1. lithium carbonate in C2/m: r2SCAN meta-GGA formation energy -1.94 eV per atom [observed: Li2CO3 (C2/c): formation enthalpy -1215.9 kJ/mol (298 K)]
2. Sr2TaTiO6 in Fm-3m: DFT (PBE) formation energy -3.03 eV per atom
3. In3AsP2 in Cc: r2SCAN meta-GGA formation energy -0.38 eV per atom
4. CsErSe4 in P4/nbm: r2SCAN meta-GGA (remark: not the ground state; doubtful: it includes the strain energy of another functional's geometry) formation energy -1.34 eV per atom
5. InGaPSb in Cm: DFT (PBEsol) formation energy -0.11 eV per atom
6. Zn4SnGe3O12 in Cm: DFT (PBEsol) (remark: doubtful: it includes the strain energy of another functional's geometry) formation energy -1.49 eV per atom
7. potassium hexaiodorhenate in Fm-3m: r2SCAN meta-GGA (remark: doubtful: it includes the strain energy of another functional's geometry) formation energy -0.95 eV per atom
8. AsTaO4 in Pnna: r2SCAN meta-GGA (remark: doubtful: it includes the strain energy of another functional's geometry) formation energy -2.31 eV per atom
9. tetragonal bismuth oxide iodide in P4/nmm, isolated sheet, 1L nanosheet: MACE-MPA-0 (machine-learned potential) (remark: doubtful: it includes the strain energy of another functional's geometry) formation energy -1.16 eV per atom
10. PbCdSSe in R3m: DFT (PBEsol) formation energy -0.46 eV per atom
11. Ge2C3 in R3m: SevenNet-l3i5 (machine-learned potential) (remark: doubtful: it includes the strain energy of another functional's geometry) formation energy 0.85 eV per atom
12. HfTa2C3 in I4/mmm: DFT (PBEsol) formation energy -0.79 eV per atom
13. barium iron niobate in P4/mmm: WC (remark: not the ground state; doubtful: it includes the strain energy of another functional's geometry) formation energy -2.58 eV per atom
14. Na8TiSn3O12 in C2: MACE-MPA-0 (machine-learned potential) formation energy -2.02 eV per atom
15. diaboleite (H4Pb2CuO4Cl2): DFT (PBEsol) formation energy -1.06 eV per atom
16. Y4HfZrO10 in Amm2: SevenNet-0 (machine-learned potential) formation energy -3.55 eV per atom
17. Na2AgCuI4 in P-42m: r2SCAN meta-GGA formation energy -0.92 eV per atom
18. cesium hexabromoselenate in Fm-3m: DFT (PBEsol) formation energy -1.14 eV per atom
19. In2AlGaS6 in P1: PET-OMAD-S (machine-learned potential) formation energy -0.70 eV per atom
20. Al2Ga2P3As in Amm2: r2SCAN meta-GGA (remark: doubtful: it includes the strain energy of another functional's geometry) formation energy -0.60 eV per atom
21. Pb2LaNbO6 in Pmm2: MACE-MPA-0 (machine-learned potential) formation energy -2.32 eV per atom
22. orthorhombic silver(II) fluoride, isolated sheet, 1L nanosheet: PET-MAD-S 1.6 (machine-learned potential) (remark: doubtful: it includes the strain energy of another functional's geometry) formation energy -1.19 eV per atom
23. Rb2KAsCl3F3 in Fmm2: PBEsol+D3(BJ) (remark: doubtful: it includes the strain energy of another functional's geometry) formation energy -2.08 eV per atom
24. Sn2Si3CGe4 in Imm2: PET-OMAD-S (machine-learned potential) formation energy 0.26 eV per atom